Computed values

Q: What does PET-OMat-S (machine-learned potential) give for RuCuAl4 (R-3m)?
A: The enthalpy of formation is -0.3 eV per atom.

Task: estimate the PBE+D3(BJ) result for the Bi_Se defect in WVS2Se2 (P-6m2) (1 out of 8).
Answer: mean density of states in a window of roughly ±0.4 eV centred on EF 0.377 states/eV per atom, spin polarization around the Fermi energy -2.65 % and maximum local spin moment 0.183 μB